Computed values

| Compound | Symmetry | Case | Theory | Remark | Surface energy σ [J/m^2] |
|---|---|---|---|---|---|
| RbPbF3 | R3c | (01-12) face | r²SCAN+rVV10 | - | 0.22 |
| NaGaSnO4 | Pnma | (001) face | r2SCAN meta-GGA | - | 0.64 |
| GeBr2 | R-3m | (0001) face | r²SCAN+D4 | - | 0.08 |
| CaSiTeO6 | P-31c | (10-13) face | r2SCAN meta-GGA | may be polar | 1.34 |
| SrHg4Cd | P-6 | (10-10) face | r2SCAN meta-GGA | - | 0.49 |
| FeVO4 | P-1 | (11-1) surface | r²SCAN+U | - | 0.72 |
| Pd4Ag3Cd | I4/mmm | (112) surface | DFT (PBEsol) | - | 1.51 |
| Pr5W10Si10C3 | Cmmm | (041) face | r2SCAN meta-GGA | - | 1.85 |